Simulation summary

Substitutional Zr on the C site (Zr_C) in 3C-SiC (#216) (charge state 0, off-center Zr resembling a vacancy-interstitial pair, defect density 1e20 cm⁻³) was studied in r²SCAN + T-matrix and Boltzmann transport (remark: this method missed its lab check; may not be converged in the phonon mesh), where its reduction of the lattice thermal conductivity at 300 K equals 72 % and its added thermal resistivity at 300 K equals 5.0 m K/kW.

A surface Mo atom (bonded to 10 Mo, and to P of the adsorbate; level with the adsorbate-free surface's top heavy atom; one of 2 alike) beside reacted PCl3 (split into P (on Mo) and 3 × Cl (on Mo)) on pristine Mo(110) (areal coverage of 0.89 per square nanometer) was studied in r²SCAN on r²SCAN+rVV10 geometries (remark: other products may be lower), where its Bader charge of Mo (ground state) equals 0.15 e, its Bader charge of Mo (with the core hole, counting its charge) equals -0.33 e and its range of the initial-state Mo 3d5/2 shifts over the like atoms (highest less lowest) equals 0.14 eV.

C atoms randomly occupying interstitial sites in Ta (#229) (c = 6.0/100 per lattice site) was studied in PBEsol, where its typical distance from C to the nearest C equals 4.18 Å, its typical distance from C to the nearest Ta equals 2.05 Å and its typical distance from Ta to the nearest Ta equals 2.77 Å.

Within ωB97M-V//ωB97X-D3(BJ), the dissociative (e,2e) reaction of gas-phase SeHBr leading to neutral SeH and the Br⁺ ion (remark: not checked against measurements) is found to have a thermochemical threshold energy at 0 K of 13.70 eV.

CHCCHO(a) → CHCCO(a) + H(a) on the Cu(111) facet was studied in harmonic transition-state theory on r²SCAN+rVV10//rev-vdW-DF2 (remark: the same calculation in rev-vdW-DF2 missed its lab check on barriers), where its log10 of the forward rate constant in s⁻¹ (200 °C) equals 1.5, its log10 of the forward rate constant in s⁻¹ (300 °C) equals 3.7, its log10 of the forward rate constant in s⁻¹ (400 °C) equals 5.2, its log10 of the backward rate constant in s⁻¹ (300 °C, per site at unit coverages) equals 5.1 and its log10 of the reaction probability per collision from the gas (300 °C) equals 0.0.

La–Gd co-doped polar o-phase HfO₂ (Pca2_1) with La on 3.12% and Gd on 3.12% of cation sites, compensated by vacancies on 1.56% of O sites (zero external stress, one special quasi-random Hf₃₀LaGdO₆₃ cell, domain-wall-free switching with interchange of the spacer and polar layers) was studied in r²SCAN+rVV10 (remark: not checked against measurements; another path to the same state is lower), where its switching barrier equals 92.5 meV per formula unit.

Within ωB97M-V//ωB97X-D3(BJ), gaseous AlH3(NHMe2) (name: (dimethylamine)trihydridoaluminium) is found to have a H 1s share of the orbital emptied by vertical ionization of 70 %, a Al 3p share of the orbital emptied by vertical ionization of 26 %, a share of the orbital emptied by vertical ionization that lies outside the free atoms' occupied shells of 4 % and a root-mean-square radius of the orbital emptied by vertical ionization of 1.7 Å.

Within r²SCAN ΔSCF on r²SCAN+rVV10 geometries, a C atom (bonded to 3 F and C; C-F 1.33 to 1.34 Å, C-C 1.55 Å) of intact adsorbed hexafluoroacetylacetone (enol) on bare amorphous InGaZnO4 (coverage 0.86 per nm²) (remark: its lab check passed, but had no case like this; one small patch, and a learned potential made the glass; at best metastable, as a reacted form is lower; a bond of the surface opens) is found to have a core-level C 1s binding energy (from the vacuum level of the adsorbate-free surface, calibrated to one measured line) of 297.72 eV.